formula, symmetry, functional, result
monoclinic Zr4Ni2In5, "P2/m, monoclinic", r2SCAN, worst-axis ρ0λ 38.3 ×10⁻¹⁶ Ω m²
rhombohedral Li2Au4AlSn, "R-3m, rhombohedral", r2SCAN, worst-axis ρ0λ 11.9 ×10⁻¹⁶ Ω m²
hexagonal SnTa3Te6, "P63/mcm, hexagonal", r2SCAN+rVV10, worst-axis ρ0λ 181 ×10⁻¹⁶ Ω m²
CaCu4Ga, Cmmm, r2SCAN, worst-axis ρ0λ 14.7 ×10⁻¹⁶ Ω m²
Pd3Cu3Au2, Pmmm, r2SCAN, worst-axis ρ0λ 11.1 ×10⁻¹⁶ Ω m²
orthorhombic Sr3Mg2In3, "Cmcm, orthorhombic", r2SCAN, worst-axis ρ0λ 35.8 ×10⁻¹⁶ Ω m²
hexagonal Sc6NiAl2, "P-62m, hexagonal", r2SCAN, worst-axis ρ0λ 49.2 ×10⁻¹⁶ Ω m²; current spin polarization 11 %
tetragonal FeCo2InC, "P4/mmm, tetragonal", r2SCAN, worst-axis ρ0λ 14.8 ×10⁻¹⁶ Ω m²; current spin polarization 56 %
monoclinic WMoNi2, "Pm, monoclinic", r2SCAN, worst-axis ρ0λ 13.1 ×10⁻¹⁶ Ω m²
monoclinic SrCa4Ag2, "P21/m, monoclinic", r2SCAN, worst-axis ρ0λ 24.5 ×10⁻¹⁶ Ω m²
tetragonal La2Pd4Zn3Ge, "P-4m2, tetragonal", r2SCAN, worst-axis ρ0λ 28.5 ×10⁻¹⁶ Ω m²
tetragonal Ca2Pd3PtGe4, "P-4m2, tetragonal", r2SCAN, worst-axis ρ0λ 40.1 ×10⁻¹⁶ Ω m²